Calculated properties

| Formula | Symmetry | Theory | Conduction-band effective mass [m₀] |
|---|---|---|---|
| CdHgZn$_2$S$_4$ | P$\bar{4}$2m | hybrid DFT (HSE06) | 0.16 |
| NaLiAg$_2$HfS$_4$ | P$\bar{4}$2m | DFT (r2SCAN) | 0.49 |